Simulation summary

| compound | symmetry | theory | remark | formation energy per atom [eV atom⁻¹] | expt. |
|---|---|---|---|---|---|
| rhombohedral HfTaC2 | R-3m, rhombohedral | PBEsol | - | -0.9 | - |
| hexagonal SnMo3S8 | P-6m2, hexagonal | PBE+D3(BJ) | - | -0.7 | - |
| antiperovskite Ca3PbO | Pm-3m | r²SCAN | - | -1.8 | - |
| hexagonal TaRuN2 | P-6, hexagonal | LDA | doubtful: it includes the strain energy of another functional's geometry | -0.6 | - |
| trigonal AuBNI | P3m1, trigonal | SevenNet-0 (machine-learned potential) | doubtful: it includes the strain energy of another functional's geometry | 0.6 | - |
| monoclinic MoIrSe4 | P2/m, monoclinic | rVV10 | - | -0.2 | - |
| hexagonal VPb2 | P6222, hexagonal | WC | doubtful: it includes the strain energy of another functional's geometry | 0.6 | - |
| rhombohedral MnCoNi6 | R-3m, rhombohedral | PBE | doubtful: it includes the strain energy of another functional's geometry | 0.1 | - |
| orthorhombic W2B | Pbcn, orthorhombic | PET-OMat-S (machine-learned potential) | - | -0.1 | W2B (tetragonal, I4/mcm): formation enthalpy -66.9 kJ/mol (298 K) |
| hexagonal Y10NiCd3 | P63/mmc, hexagonal | PBE | - | -0.3 | - |
| trigonal ZrSnTe4 | P3m1, trigonal | PBE | doubtful: it includes the strain energy of another functional's geometry | -0.5 | - |
| tetragonal Sr2TiSnO6 | P4/m, tetragonal | MACE-MPA-0 (machine-learned potential) | - | -2.8 | - |
| BaHfN2 | R3m | PBEsol | - | -1.1 | - |
| trigonal SnPt2S6 | P-3m1, trigonal | PET-OMat-S (machine-learned potential) | doubtful: it includes the strain energy of another functional's geometry | -0.3 | - |
| orthorhombic Co2CTe | Pmn21, orthorhombic | PET-OMat-S (machine-learned potential) | - | 0.3 | - |
| tetragonal WSO6 | P4/mmm, tetragonal | PBE | doubtful: it includes the strain energy of another functional's geometry | -0.9 | - |